crystal  symmetry  method  energy of formation [eV per atom]
Li₂Sn₃Br₈  C2/m, monoclinic  r2SCAN+rVV10  -1.05
Y6Sb3AsSe2  C2/m  r2SCAN+rVV10  -1.71
Cu₂Mn(PO₄)₂  P1, triclinic  r2SCAN+U  -1.99
CaSn₄  Cmcm, orthorhombic  r²SCAN  -0.25
Sr₂Rh₃ZnGa₄  P4̄m2, tetragonal  r²SCAN  -0.60
LuMgAu₂  Fm3̄m, cubic  r²SCAN  -0.80
Sr₂CoB₁₀  Pbam, orthorhombic  r²SCAN  -0.42
RhZnGe  P4/nmm, tetragonal  r²SCAN  -0.30
NaAgF3  P21/c  r²SCAN  -1.99
La₃Cu₄Sn₂Ge₂  Immm, orthorhombic  r²SCAN  -0.64
Cr₃FeRh₁₂  P4/mmm, tetragonal  r²SCAN  -0.14
Hf₄IrCu₃  Pmmm, orthorhombic  r²SCAN  -0.35
La₂AuInTe₅  Cmc2₁, orthorhombic  r2SCAN+rVV10  -1.13
K₂In₂Sb₂O  C2/m, monoclinic  r2SCAN+rVV10  -0.83
Gd6PuO12  R-3  r²SCAN  -3.58
Sr₃Ag₂In₄  C2/m, monoclinic  r²SCAN  -0.51